Simulation summary

[PBEsol] Mn₃Co₄Al (Cmmm), +0.75% isotropic strain within the (001) plane: longest Mn–X distance (X = first-shell neighbor) = 2.438 Å, lattice strain perpendicular to the (001) planes = -0.772 %
[PBEsol] MnPt₂Co₃ (C2/m), uniaxial strain ε = +0.75% along [010]: longest Mn–X distance (X = first-shell neighbor) = 2.625 Å, avg. transverse strain εT = -0.273 %
[r2SCAN] MnFeGe (Pmmn), external pressure of 6 GPa: longest Mn–X distance (X = first-shell neighbor) = 3.129 Å, volume change = -4.107 %
[PBEsol] Mn₃Co₃Ni₂ (Immm), +3% isotropic strain within the (100) plane: longest Mn–X distance (X = first-shell neighbor) = 2.822 Å, lattice strain perpendicular to the (100) planes = -4.080 %